Computed values

NiGe(BO3)2 (R-3) by r2SCAN+U => per-atom electron population of the occupied B(2p) states 1.0, normalized first moment of the occupied B 2p projected density of states about the VBM -4.97 eV, per-atom electron population of the occupied O(2p) states 5.0, normalized first moment of the occupied O 2p projected density of states about the VBM -3.30 eV